Calculated properties

BiSb₃O₈ (space group C2, No. 5); DFT-PBEsol; average electron effective mass: 0.75 m_e
Mg₂CdZnSe₄ (space group R3m, No. 160); MS0; average electron effective mass: 0.16 m_e
MgZn₃Se₄ (space group Pmm2, No. 25); DFT-HSE06; average electron effective mass: 0.15 m_e
CsMgZn₃As₃ (space group Pmm2, No. 25); DFT-r2SCAN; average electron effective mass: 0.22 m_e
NaBa₂CsCl₆ (space group R3, No. 146); BLYP; average electron effective mass: 0.44 m_e
Cs₂GeCl₂Br₂ (space group I4/mmm, No. 139); mBEEF; average electron effective mass: 0.33 m_e
RbPbSbCl₆ (space group P312, No. 149); DFT-r2SCAN; average electron effective mass: 0.81 m_e
K₂TeBr₄I₂ (space group I4/mmm, No. 139); DFT-HSE06; average electron effective mass: 0.37 m_e
KIrO2 (space group P63/mmc); DFT-PBEsol (remark: doubtful: two programs disagree under PBEsol); average electron effective mass: 1.16 m_e
Bi₄Te₄SeS (space group P2/m, No. 10); r2SCAN+D3(BJ); average electron effective mass: 0.11 m_e
Cd3HgZn2Se6 (space group P1); DFT-r2SCAN; average electron effective mass: 0.08 m_e
KBa₂AsO₅ (space group Immm, No. 71); GAM; average electron effective mass: 0.52 m_e
YTlSe₂ (space group P6₃/mmc, No. 194); DFT-r2SCAN; average electron effective mass: 0.41 m_e
HfSi₂GeO₈ (space group Cmm2, No. 35); MGGAC; average electron effective mass: 0.57 m_e
InAl₃Sb₂As₂ (space group Amm2, No. 38); HISS; average electron effective mass: 0.16 m_e
Be₂Cd₂HgS₅ (space group R3m, No. 160); TASK; average electron effective mass: 0.31 m_e
InAl₃S₄ (space group P6₃mc, No. 186); DFT (LDA); average electron effective mass: 0.54 m_e
CaMgC₄ (space group Cmmm, No. 65); DFT (LDA); average electron effective mass: 0.47 m_e
Cu₂InBSe₄ (space group I-4, No. 82); DFT-PBEsol; average electron effective mass: 0.08 m_e
Hf2Ir2BiSb (space group P-4m2); DFT-PBEsol (remark: doubtful: the gap is so narrow that the bands may be inverted); average electron effective mass: 0.06 m_e
MgHg₂Zn₂S₅ (space group R3m, No. 160); MGGAC; average electron effective mass: 0.20 m_e
chalcopyrite lithium thioindate (space group I-42d, No. 122); TASK; average electron effective mass: 0.47 m_e
Rb₂ThAu₂Se₄ (space group C2/m, No. 12); DFT-r2SCAN; average electron effective mass: 0.32 m_e
Al₂InGa₂As₅ (space group Cm, No. 8); HLE16; average electron effective mass: 0.08 m_e
La3ScSe4O4 (space group C2); DFT-r2SCAN (remark: doubtful); average electron effective mass: 0.50 m_e
LiZnAsO₄ (space group I-4, No. 82); DFT-r2SCAN; average electron effective mass: 0.46 m_e
MgZn₃Hg₂O₆ (space group Pm, No. 6); r2SCAN+D3(BJ)-ATM; average electron effective mass: 0.30 m_e
CsSrIrH₆ (space group F-43m, No. 216); AK13 (remark: doubtful); average electron effective mass: 2.24 m_e
Pb₄SSe₂Te (space group C2/m, No. 12); DFT-HSE06 (remark: doubtful); average electron effective mass: 0.15 m_e
In₄P₃As (space group P3m1, No. 156); DFT-PBEsol (remark: doubtful: the gap is so narrow that the bands may be inverted); average electron effective mass: 0.03 m_e
CaBi₂ZrO₆ (space group R3, No. 146); DFT-r2SCAN; average electron effective mass: 0.88 m_e
PbSbO₂I (space group Cmcm, No. 63); DFT-PBEsol (remark: doubtful: two programs disagree under PBEsol); average electron effective mass: 0.41 m_e